Calculated properties

When an In atom (with a share of the trapped electrons; neighbours O at 2.18, 2.22, 2.24, 2.32 and 2.36 Å; nearest metal In at 2.90 Å; 6.36 Å from the defect) at interstitial H (charge -1; as a hydroxyl; nearest metals In at 2.7 Å, In at 2.9 Å, In at 2.9 Å, In at 3.0 Å and In at 3.2 Å) in amorphous In2O3 is calculated with r2SCAN ΔSCF (remark: not checked against measurements; a learned potential made the glass; the structure isn't a minimum in HSE06; it may ionize in a larger cell; metals trap two of the electrons, and in HSE06 such forms are almost never as stable as charge +1; includes a lasting rearrangement of the glass; without the cell's charged background, about 0.2 eV higher per unit of positive charge), the indium 3d core-level binding energy minus its mean value in the film without defects is -0.24 eV.
When an isolated neutral Na–Cr atom pair (lowest state found, E(AB) − E(A) − E(B)) is calculated with scalar-relativistic Hartree-Fock (remark: not checked against measurements), the interaction energy at a separation of 1 Å is 60.08 eV, the interaction energy at a separation of 1.1 Å is 39.43 eV, the interaction energy at a separation of 1.2 Å is 26.15 eV, the interaction energy at a separation of 1.3 Å is 17.50 eV, the interaction energy at a separation of 1.4 Å is 11.96 eV and the interaction energy at a separation of 1.5 Å is 8.393 eV.
When Mo on Al's site in GaAl3P4 (P-43m) (an ordered alloy) is calculated with r2SCAN with HSE06 band edges, the maximum stable charge state, q_max is 1 e and the minimum stable charge state is -1 e.
When the reaction CH2CNCH* + O* → CH2CNC* + OH* on Ir(111) is calculated with rev-vdW-DF2 (remark: not checked against measurements), the reaction energy for separately adsorbed reactants and products is 0.38 eV.
When o-ZrO2 (Pca2₁, polar) ((001) film, biaxial in-plane strain of 0%) is calculated with DFT (LDA) (remark: not checked against measurements), the lattice parameter a is 5.213 Å, the cell parameter b is 5.016 Å and the lattice constant c is 5.030 Å.
When Nb (single atom) / free-standing pristine 1L 1T-SnS2 (as adsorbed) is calculated with r2SCAN+rVV10, the q_Bader(Nb) is 1.35 e, the shortest Nb–S distance d_min is 2.38 Å and the shortest Nb–Sn distance d_min is 2.67 Å.
We ran r2SCAN+rVV10 on adsorbed H atom on the bare (110) surface of RuAl (coverage of 1.00 nm⁻²) and found that its shortest interfacial H-Ru bond, adsorbate H to substrate Ru is 1.80 Å.
We ran r2SCAN+rVV10 on a zero-bias junction of FE HfO2(111) (Pca2_1) with N-terminated MoN(0001) on both sides (6 cation planes thick, NiAs-type MoN strained to fit the film, abrupt single-domain model, polarization counted from cubic fluorite, at the interface that the polarization points toward) (remark: not checked against measurements; the electrode is strained by up to 5.9%; an electrode reconstructed) and found that its area-normalised count of contacts from film hafnium to electrode molybdenum is 15.6 per nm², its closest Hf(film)···Mo(electrode) contact is 3.39 Å and its average contact length d_avg from hafnium in the film to molybdenum in the electrode is 3.71 Å.